monoclinic InGaO3 (C2/m), (001) surface, 17.9 Å film / LDA / ionization potential: 6.9 eV
2H-aluminum phosphide (11-20), d<sub>slab</sub> = 15.5 Å / GGA-PBE / ionization potential: 5.7 eV
ordered In<sub>0.25</sub>Ga<sub>0.5</sub>Al<sub>0.25</sub>P (010) (Cm, monoclinic), d<sub>slab</sub> = 9.8 Å / HSE06@PBE / ionization potential: 5.9 eV
ordered AlP<sub>0.6</sub>As<sub>0.4</sub> (100) (Imm2, orthorhombic), d<sub>slab</sub> = 7.9 Å / vdW-DF-cx / ionization potential: 5.7 eV
AsIMg<sub>2</sub> (11-20) (R3m, rhombohedral), d<sub>slab</sub> = 11.0 Å / PBE+D3(BJ) / ionization potential: 5.0 eV
aluminum phosphate (001) (P2<sub>1</sub>, monoclinic), d<sub>slab</sub> = 4.5 Å / WC / ionization potential: 8.3 eV
monoclinic Ge3SSeTe (Cm), (010) surface plane, 6.0 Å slab / HSE06@PBE / ionization potential: 5.3 eV
w-boron nitride (11-20), d<sub>slab</sub> = 12.7 Å / HSE06@PBE / ionization potential: 7.5 eV